Calculated properties

B3LYP-D4/C-PCM predicts that the second intermediate in the aqueous cleavage of the Si-N bond of Si(NH2)2(OH)-N(SiH3)2 (a cluster model of silicon nitride) by two HF (3 further explicit waters, etchant at 1 mol/L, its parts already together, associative path; at this point: adduct) has a d(Si–N) for the bond to the leaving group of 1.743 Å, a d(Si–F) of the new bond of 1.644 Å and a ∠(new ligand–central atom–leaving group) of 115 deg.

r²SCAN predicts that a Ga atom (neighbours O at 1.84, 2.00, 2.00 and 2.05 Å; H at 1.64 Å; nearest metal In at 3.29 Å; 1.64 Å from the defect) at an O vacancy with one H 3.3 Å away (charge -1; as H on metal; the missing O was bonded to 1 In and 2 Ga; the metals nearest to the vacant site are In at 1.5 Å, Ga at 1.7 Å, Ga at 2.7 Å, Ga at 3.5 Å and In at 3.7 Å) in In-Ga-O in the amorphous phase (In:Ga at. ratio 1:1) (remark: such values missed their lab check; a learned potential made the glass; metals trap two of the electrons, and in HSE06 such forms are almost never as stable as charge +1) has a ⁷¹Ga quadrupole coupling C_Q (eQV_zz/h) of 13.3 MHz and an electric-field-gradient (EFG) asymmetry η of 0.75.

r²SCAN predicts that a complex of an interstitial H atom and As on the Ga site in gallium(III) arsenide (total magnetic moment 0 μB for q = +1 and 1 μB for q = 0, metastable configuration at q = +1) (remark: one charge is never the lowest (negative U); such values missed their lab check) has a 0 K emission peak width (FWHM) for capture of a CBM electron by the +1 charge state of 0.12 eV and a PL FWHM (0 K, hole capture, initial charge 0) of 0.11 eV.

r2SCAN+rVV10 predicts that a top In atom (originally bonded to 3 O and 3 F) carrying 3 OiPr (the surface has 3 F fewer) on fluorinated bixbyite In2O3(111), with 3.4 F per nm² (1.78 nm² cell) (remark: a state may be metastable) has a Bader charge on In of 1.96 e, a net Bader charge of all ligands of -1.92 e, a Δz of the In atom (positive outward) of 0.17 Å, a shortest surface bond of the In atom of 2.13 Å and a number of bonds still linking the In atom to the surface of 3.